Task: estimate the rev-vdW-DF2//r2SCAN+rVV10 result for the reaction 2 N(surface) + 3 H2O(g) → 3 O(surface) + 2 NH3(g) on initially bare GaN(10-10), after replacing 2 N by 3 O at 1.0 places per nm² (0.99 nm² cell) (remark: not checked against measurements).
Answer: mean reaction energy (from zero up to this coverage) -2.91 eV

Q: What does r2SCAN+rVV10 give for the etch step (*NH)(*O)2SiF + HCl(g) → (*NH)(*O)SiClF + *OH (HCl breaking the Si-O back bond; NH in place of one of the site's O neighbours) on α-cristobalite SiO2(101) with 4.9 single silanols per nm² (1.63 nm² cell)?
A: The zero-point correction to the activation barrier (from the adsorbed state) is 0.07 eV, the zero-point correction to the transition-state energy (relative to the separated reactants) is 0.12 eV, the zero-point correction to the adsorption energy before reaction is 0.05 eV and the zero-point correction to the reaction energy (from the separated reactants to the product) is 0.13 eV.

Q: What does DD-PBE0 on HSE06 geometries give for Os replacing Al in corundum (alumina) (charge +3, spin 1, about C1 symmetry, nucleus: O with 3 Al at 1.92 to 2.13 Å and 1 Os at 1.96 Å, 1.96 Å from the atom with the most spin)?
A: The isotropic ¹⁷O hyperfine coupling a is -3.79 MHz, the axial ¹⁷O hyperfine coupling b (A∥ = a + 2b) is 4.38 MHz, the quadrupole coupling eQVzz/h of ¹⁷O is -3.78 MHz and the net spin on the atom (in its Voronoi cell) is 0.090 electrons.

Task: estimate the optB88-vdW//rev-vdW-DF2 result for the surface reaction WOF4_ad → WF4_ad + O_ad on Si-terminated WSi2(112) (tetragonal phase) in the presence of 6.4 coadsorbed Cl per nm² (supercell area of 1.24 nm²) (remark: the same calculation in rev-vdW-DF2 missed its lab check on clean surfaces' barriers; the surface itself rearranges; the layer has a lower arrangement that the search missed; the saddle has no imaginary mode on a rigid slab; may include a further rebuilding of the surface).
Answer: activation barrier from the adsorbed reactant 1.76 eV

Q: What does harmonic transition-state theory on r2SCAN+rVV10//rev-vdW-DF2 give for the elementary step Ni(CH2CHCH2)2(ads) → Ni(CH2CHCH2)(CH2CHCH)(ads) + H(ads) on CH3-precovered (6.7 nm⁻²) δ-Ni2Si(100) with Ni termination, indexed in the b < a < c setting (supercell area of 1.05 nm²) (remark: the same calculation in rev-vdW-DF2 missed its lab check on clean surfaces' barriers; the surface itself rearranges; the layer rearranges into a higher form than its reference, and a lower one may exist; getting through the layer probably has a higher barrier; may be too fast, as any rise to the separated fragments isn't counted)?
A: The log10 of the forward rate constant in s⁻¹ (200 °C) is 4.5, the log10 of the forward rate constant in s⁻¹ (300 °C) is 5.7, the log10 of the forward rate constant in s⁻¹ (400 °C) is 6.6 and the log10 of the reaction probability per collision from the gas (300 °C, if the layer doesn't block it) is -6.4.

Q: What does HSE06 hybrid DFT give for Cu on B's site in BN in F-43m (charge +1, spin 3/2, about Td symmetry, nucleus: B with 4 N at 1.55 to 1.56 Å, 5.13 Å from the atom with the most spin, mean of 12 alike) (remark: in a test radical the isotropic part was over 25% off the all-electron value)?
A: The principal ¹¹B hyperfine value (smallest in size) is -0.15 MHz, the principal ¹¹B hyperfine value (middle in size) is -0.22 MHz, the principal ¹¹B hyperfine value (largest in size) is 0.70 MHz and the core-polarization part of the isotropic ¹¹B hyperfine coupling is -0.13 MHz.

Task: estimate the r2SCAN+rVV10 result for a shorted capacitor of tetragonal (P4mm) PbTiO3 (001) between VN(001) electrodes (16 cation planes thick, ending in TiO2 below and PbO above, rock-salt VN strained to fit the film, abrupt single-domain model, polarized toward the top interface, planes counted from the interface that the polarization points away from) (remark: not checked against measurements; the electrode is strained by up to 5.3%).
Answer: out-of-plane polar cation-anion offset in cation plane 13 0.33 Å, out-of-plane polar cation-anion offset in cation plane 14 0.43 Å, out-of-plane polar cation-anion offset in cation plane 15 0.32 Å and out-of-plane polar cation-anion offset in cation plane 16 0.32 Å

Q: What does binary-encounter-Bethe (BEB) theory on G0W0 levels//ωB97X-D3(BJ) give for gaseous La(OMe) (name: methoxolanthanum) (remark: not checked against measurements)?
A: The electron-impact ionization rate coefficient (Maxwellian electrons, kT = 2 eV) is 6.7e-15 m³/s, the electron-impact ionization rate coefficient (Maxwellian electrons, kT = 3 eV) is 2.1e-14 m³/s, the electron-impact ionization rate coefficient (Maxwellian electrons, kT = 5 eV) is 6.2e-14 m³/s and the electron-impact ionization rate coefficient (Maxwellian electrons, kT = 10 eV) is 1.7e-13 m³/s.

Task: estimate the PBEsol on HSE06 geometries result for Ag on Si's site in diamond cubic Si in Fd-3m (charge +1, spin 1, about Cs symmetry, nucleus: Si with 4 Si at 2.35 to 2.36 Å, 5.84 Å from the atom with the most spin, mean of 4 alike) (remark: the ground state is unsure).
Answer: net spin on the atom (in its Voronoi cell) 0.016 electrons

Q: What does r2SCAN+rVV10//rev-vdW-DF2 give for IrCl on N-precovered Ir(111) (3.9 N/nm²) (supercell area of 1.03 nm²) (remark: the same calculation in rev-vdW-DF2 missed its lab check on clean surfaces)?
A: The formation energy (against Ir(s), HCl(g) and H2(g)) is 0.59 eV and the change in adsorption energy from the clean surface (positive if weaker) is 0.64 eV.

Q: What does rev-vdW-DF2 give for atomic nitrogen incorporated interstitially just below the (10-11)-oriented Ru surface (weakest-bound of 3 N_ads per cell (4.5 nm⁻²) taken to its lowest-energy N_sub site ≤ 2.15 Å deep, the rest remaining N_ads)?
A: The vibrational frequency of N in the fixed host (lowest of three modes) is 290 cm⁻¹, the vibrational frequency of N in the fixed host (middle of three modes) is 415 cm⁻¹ and the vibrational frequency of N in the fixed host (highest of three modes) is 718 cm⁻¹.

Q: What does RPBE//rev-vdW-DF2 give for the reaction Ti(N(CH3)2)3(Cp)* + H* → Ti(N(CH3)2)3* + CpH* on Si/Ti-terminated C54-TiSi2(131) (axes a < b < c) (remark: this method puts whole depositions too far uphill; an adsorbate's ring lies on the surface, and has nearly left its metal)?
A: The reaction energy (each species adsorbed separately) is -1.76 eV.

Task: estimate the r2SCAN-D4/SMD//B3LYP-D4 result for the cleavage of the Si-N bond in Si(NH2)F2-NHSiH3 (Si3N4 cluster model) by aqueous HF in the presence of HCl (associative reaction path, 1 M etchant as a preformed complex, 3 added explicit waters) (remark: this method missed its lab check).
Answer: Gibbs energy of the reactant complex relative to the separated reactants (25 °C) 6.5 kJ/mol, Gibbs energy of the first transition state relative to the separated reactants (Si-F forms, 25 °C) 10.6 kJ/mol, Gibbs energy of the first intermediate relative to the separated reactants (adduct, 25 °C) -45.9 kJ/mol, Gibbs energy of the second transition state relative to the separated reactants (2 H transfers, 25 °C) -39.5 kJ/mol, Gibbs energy of the second intermediate relative to the separated reactants (adduct, 25 °C) -42.7 kJ/mol and Gibbs energy of the third intermediate relative to the separated reactants (adduct, 25 °C) -110.2 kJ/mol

Task: estimate the binary-encounter-Bethe (BEB) theory on G0W0 levels//ωB97X-D3(BJ) result for gaseous IrCp(C2H4) (name: (cyclopentadienyl)(ethylene)iridium) (remark: not checked against measurements).
Answer: peak total electron-impact ionization cross section 26.6 Å² and electron energy at the peak of the ionization cross section 68 eV

Q: What does HSE06 hybrid DFT give for Ru on C's site in C in Fd-3m (charge +1, spin 1/2, about D2d symmetry, nucleus: Ru with 12 C at 1.82 to 2.58 Å, part of the defect and with the most spin) (remark: not checked against measurements)?
A: The quadrupole coupling eQVzz/h of ¹⁰¹Ru is 202 MHz and the field-gradient asymmetry η is 0.00.

Q: What does LAK on r2SCAN geometries give for Si3Ge (P-4m2) containing 1.5×10²¹ Pb atoms/cm³ in place of 12.5% of the Ge atoms (chemically ordered alloy, periodic neutral impurities, r2SCAN lattice of the undoped host, spin-orbit coupling neglected) (remark: not checked against measurements)?
A: The shift of the valence band edge on doping (aligned at the host's cores) is 0.119 eV, the spectral weight kept by the valence band edge is 93 %, the share of the valence band edge on Pb is 8.3 %, the shift of the conduction band edge on doping (aligned at the host's cores) is -0.116 eV, the spectral weight kept by the conduction band edge is 91 % and the share of the conduction band edge on Pb is 9.7 %.

Q: What does PBEsol ΔSCF on r2SCAN geometries give for the Sb–Al complex (Sb_Ge–Al_Ge) in rutile germanium dioxide (charge 0, atom: Al with 6 O at 1.85 to 1.92 Å, part of the defect) (remark: such values missed their lab check, which had only other elements)?
A: The core-level Al 2p binding-energy shift (relative to Al on Ge's site at charge -1) is 0.38 eV.

Q: What does r2SCAN meta-GGA give for a Ga atom (bonded to 5 O; to 4 O without the defect; 3.79 Å from the defect) at an O vacancy (charge 0; the missing O was bonded to 1 Ga and 3 Zn; nearest metals Zn at 1.6 Å, Ga at 1.6 Å, Zn at 2.4 Å, Zn at 2.4 Å and Ga at 3.2 Å) in amorphous Ga-Zn oxide (Ga:Zn = 1:5) (remark: such values missed their lab check; a learned potential made the glass)?
A: The quadrupole coupling C_Q of ⁷¹Ga is 7.8 MHz and the field-gradient asymmetry η is 0.56.

Q: What does RPBE on r2SCAN+rVV10 geometries give for a wurtzite AlN(0001) capacitor with Ru(0001) electrodes under short-circuit boundary conditions (8 cation planes thick, hcp Ru strained to fit the film, abrupt single-domain model, with 2/3 N added for each outermost cation at its top interface, polarized away from the top interface) (remark: not checked against measurements)?
A: The out-of-plane electric field in the film (negative if it opposes the polarization) is 7.3 MV/cm.

Q: What does HSE06 hybrid DFT give for the Ga–C complex (Ga_Zr–C_O) in baddeleyite (zirconia) (charge +2, spin 1/2, on the O site with 3 Zr at a mean 2.09 Å, about C1 symmetry, nucleus: C with 2 O at 1.34 Å, 1 Ga at 1.90 Å and 1 Zr at 2.68 Å, part of the defect and with the most spin)?
A: The isotropic ¹³C hyperfine coupling a is 51.6 MHz, the axial ¹³C hyperfine coupling b (A∥ = a + 2b) is 45.7 MHz, the net spin on the atom (in its Voronoi cell) is 0.480 electrons, the net s spin on the atom (in its PAW sphere) is 0.015 electrons and the net p spin on the atom (in its PAW sphere) is 0.223 electrons.

Q: What does HSE06 ΔSCF give for an O atom (bonded to 1 Ga at 1.88 Å, 2 Zn at 1.95 to 2.05 Å and 1 In at 2.31 Å; 5.3 Å from the defect's centre; 6.9 Å into the amorphous In3GaZn2O8 from the other interface) at an O vacancy with added 2 F (charge 0; 6.6 Å into the amorphous In3GaZn2O8 from the interface) in a stack of a-Al2O3 on a-In3GaZn2O8 (remark: atoms' shifts narrowly missed their lab check; one small model of the interface; includes a wider rearrangement of the stack)?
A: The core-level O 1s binding-energy shift (relative to the same atom without the defect) is 0.71 eV.

Task: estimate the TASK result for a regular Hf atom (as a self-trapping site) near the interface of amorphous HfO2 on amorphous SiO2 (a-HfO2 side, 0.9 Å from interface 2, site with 5 O nearest neighbors) (remark: one site in one model; shallow levels aren't counted).
Answer: stable charge across the gap of amorphous HfO2 0.00 e

Task: estimate the HSE06 on r2SCAN geometries result for a Zn atom (bonded to 4 O; 3.46 Å from the defect) at interstitial H (charge -1; as H on metal; nearest metals Zn at 1.6 Å, Zn at 1.7 Å, Zn at 2.7 Å, In at 2.9 Å and Zn at 3.2 Å) in amorphous indium zinc oxide with an atomic In:Zn ratio of 1:3 (remark: such values missed their lab check; a learned potential made the glass; usually not the lowest form at this charge; includes a lasting rearrangement of the glass).
Answer: quadrupole coupling C_Q of ⁶⁷Zn 16.7 MHz

Q: What does rev-vdW-DF2 give for Re_6 cluster on β-Si3N4(10-10) with 4.5 NH2 and 4.5 NH groups per nm² (non-reacted adsorption configuration) (remark: the same calculation in r2SCAN+rVV10 missed its lab check; may include a change of the surface itself)?
A: The energy of the heaped or upright form less the flat-lying form is -4.41 eV.